First-principles data

[r2SCAN+rVV10 with HSE06 band edges] P6/mmm TiB2(10-12) on R-3m NaTlO2(10-14) (remark: this method failed a lab check: a barrier's change between two metals on one substrate): Ec − EF at the interface = -0.376 eV, EF − Ev at the interface = 2.20 eV
[r2SCAN+rVV10 with HSE06 band edges] P63/mmc C(0001) on F-43m AgI(110) (remark: this method failed a lab check: a barrier's change between two metals on one substrate): Ec − EF at the interface = 0.603 eV, EF − Ev at the interface = 1.67 eV
[r2SCAN+rVV10 with HSE06 band edges] HfO2(100) (Pca2_1) on top of Rb2SnCl6(100) (Fm-3m): valence band discontinuity ΔEv (positive if higher in HfO2) = -0.248 eV, conduction band discontinuity ΔEc (positive if higher in HfO2) = 2.02 eV
[r2SCAN+rVV10] Pd2Si(11-21) (P-62m)/CuInTe2(110) (I-42d): smallest cross-interface atomic separation = 2.39 Å, interfacial dipole shift = 0.488 eV
[r2SCAN+rVV10] InSiTe3(0001) (P-31m)/SrO(100) (Fm-3m): ideal work of separation = 0.347 J m⁻², smallest cross-interface atomic separation = 3.51 Å, interfacial dipole shift = 0.887 eV
[r2SCAN+rVV10] P63/mmc NiAs(10-10) on Imm2 Cu2GeTe3(010): ideal work of separation = 0.608 J m⁻², smallest cross-interface atomic separation = 2.36 Å, work function difference (NiAs minus Cu2GeTe3) = 0.413 eV
[r2SCAN+rVV10] AlInN2(110) (Pmc2_1) [wurtzite (10-10)]/InPO4(010) (Cmcm): ideal work of separation = 2.40 J m⁻², smallest cross-interface atomic separation = 1.76 Å, interfacial dipole shift = -3.49 eV
[r2SCAN+rVV10 with HSE06 band edges] Pnma PdGe(101) on Fm-3m PbS(111) (remark: this method failed a lab check: a barrier's change between two metals on one substrate): EF − Ev at the interface = 0.119 eV
[r2SCAN+rVV10] InGaO3(0001) (P6_3/mmc)/CaPtF6(01-12) (R-3): ideal work of separation = 0.667 J m⁻², smallest cross-interface atomic separation = 2.00 Å, interfacial dipole shift = 1.00 eV
[r2SCAN+rVV10] WB(112) (I4_1/amd)/BaAl2Te4(100) (P4/nbm) (remark: this method failed a lab check: work of separation): ideal work of separation = 0.759 J m⁻²
[r2SCAN+rVV10 with HSE06 band edges] CuAlTe2(001) (I-42d) on top of Ba2In2O5(100) (Ima2): valence band discontinuity ΔEv (positive if higher in CuAlTe2) = 1.25 eV, conduction band discontinuity ΔEc (positive if higher in CuAlTe2) = 1.18 eV
[r2SCAN+rVV10] PbO/ZrSeS van der Waals heterostructure: binding energy Eb = 12.3 meV/Å², interlayer distance = 3.46 Å, dipole-induced potential step at the interface = -0.420 eV
[r2SCAN+rVV10] Au(110) (Fm-3m)/InVO4(112) (Cmcm): smallest cross-interface atomic separation = 2.21 Å, interfacial dipole shift = -0.929 eV
[r2SCAN+rVV10 with HSE06 band edges] CdSe(10-10) (P6_3mc) on top of Ba2ZnN2(101) (I4/mmm): valence band discontinuity ΔEv (positive if higher in CdSe) = -0.459 eV, conduction band discontinuity ΔEc (positive if higher in CdSe) = -0.185 eV
[HSE06 with r2SCAN's spin-orbit shift] GaSe on HfS2: computed band gap Eg of HfS2 = 2.01 eV, computed band gap Eg of GaSe = 2.98 eV
[r2SCAN] TiMnFe4 in F-43m: maximum atomic magnetic moment μ_max = 3.64 μB, Js = 1.71 T, abs(P(EF)) = 69 %, energy of the lowest non-ferromagnetic order relative to the ferromagnetic state = 137 meV per magnetic atom
[r2SCAN+rVV10 with HSE06 band edges] MgI2/SnSe2 van der Waals heterostructure (remark: this method failed a lab check: barrier for holes): valence band discontinuity ΔEv (positive if higher in SnSe2) = 0.262 eV
[r2SCAN] Sc3Bi/amorphous Al2O3 interface (remark: a learned potential made the glass; this method failed a lab check: effective work function on HfO₂): effective gate work function φm,eff = 3.28 eV
[r2SCAN+rVV10] PtSi(100) (Pnma)/Rh(111) (Fm-3m): ideal work of separation = 4.12 J m⁻², smallest cross-interface atomic separation = 2.22 Å, work function difference (PtSi minus Rh) = -0.0706 eV
[r2SCAN+rVV10] NbGa3(112) (I4/mmm)/CaMg2As2(0001) (P-3m1) (remark: this method failed a lab check: work of separation): ideal work of separation = 1.18 J m⁻²
[r2SCAN+rVV10 with HSE06 band edges] SnSb2Te4/MoSe2 van der Waals heterostructure (remark: this method failed a lab check: barrier for holes): valence band discontinuity ΔEv (positive if higher in MoSe2) = -0.601 eV
[r2SCAN+rVV10] Ag(110) (Fm-3m)/SrCaSi(001) (Pnma): smallest cross-interface atomic separation = 2.49 Å, interfacial dipole shift = 1.80 eV
[r2SCAN+rVV10] Co2Si(001) (Pnma)/PbSe(110) (Fm-3m), coincidence cell 2 (remark: this method failed a lab check: work of separation): ideal work of separation = 1.87 J m⁻²
[r2SCAN+rVV10 with HSE06 band edges] F-43m AlP(100) on Pnma Sr2Sn(001): valence band discontinuity ΔEv (positive if higher in AlP) = -1.62 eV, conduction band discontinuity ΔEc (positive if higher in AlP) = 0.122 eV